When tetragonal NiSc2Mg (P4/mmm) is calculated with hybrid DFT (HSE06), the density of states within about 0.4 eV of the Fermi level is 0.544 states/eV per atom.